ordered InTe0.5S0.5 (space group R3m), ultrathin sheet, 3 ML; HSE06+D3 (remark: doubtful); ionization energy 6.11 eV
tantalum niobium oxide TaNbO5 (space group Pmc21); r2SCAN meta-GGA; volume 17.2 Å³ per atom
niobium tungsten silicide Nb2WSi6 (space group C222), neutral vacant Nb site, 36-atom cell, μ_i = μ_i(pure element); r2SCAN+SOC (remark: doubtful: it includes the strain energy of another functional's geometry); formation energy 3.59 eV
ordered Cs0.5K0.5LiCdO2 (space group Cm); SevenNet-l3i5 (machine-learned potential); transverse speed of sound in a polycrystal 1.831 km/s; elastic Debye temperature 236.3 K
AgCuS4Sb2 (space group Pmn21); LAK (remark: doubtful: it includes the strain energy of another functional's geometry); energy of mixing from CuSbS2 and AgSbS2 in the Pnma structure 6.570 meV/atom
vanadium zinc silicide V9ZnSi17 (space group C2); r2SCAN meta-GGA; lattice constant a 13.46 Å; lattice constant b 7.867 Å; lattice constant c 7.806 Å
2H-NbSe2, neutral vacant Nb site, 24-atom host supercell; rev-vdW-DF2; density of states within about 0.4 eV of the Fermi level 0.628 states/eV per atom
intermetallic Ag4InBi (space group F-43m), neutral antisite Ag on the In sublattice, 24-atom host supercell; r2SCAN meta-GGA; mean outward shift of the defect site's first shell of neighbours -0.029 Å; largest shift of a host atom 0.054 Å
intermetallic TaNbCrRu (space group P4mm), (110) facet, film thickness 6.6 Å; r2SCAN meta-GGA; surface energy 2.72 J/m²
intermetallic NiFe (space group R3m), Pt substituting for Ni (site 3 of 4), 6.25% Pt doping; r2SCAN meta-GGA; lattice constant a 2.528 Å; lattice constant c 49.52 Å; mean distance from the doped site to its 12 nearest neighbours 2.548 Å; change in volume per atom 1.640 %
intermetallic MoPtPdNi (space group P4mm), (110) facet, film thickness 7.7 Å; r2SCAN meta-GGA; work function 4.83 eV
ordered Rb0.8K0.2F (space group I4/m), Cs substituting for Rb, 1 of 12 replaced; r2SCAN meta-GGA; substitution energy 0.12 eV